Computed values

Crystal & Space group & Method & net spin moment [Bohr magnetons per atom] \\
\hline
SrCaFe2O5 & P4/mmm & r²SCAN & 1.11 \\
NiHPO4·H2O & Cc & r2SCAN+U+rVV10 & 0.00 \\
TlBiF6 & R-3 & PBE & 0.00 \\
LaMnFeS4 & P4/nbm & r²SCAN & 0.00 \\
Co2P & P4/nmm & r2SCAN+rVV10 & 0.00 \\
Mg4Pd7As6 & Im-3m & r²SCAN & 0.00 \\
full-Heusler Ba2AuSb & - & r²SCAN & 0.00 \\
TiOsGa & P63/mmc & PBE & 0.00 \\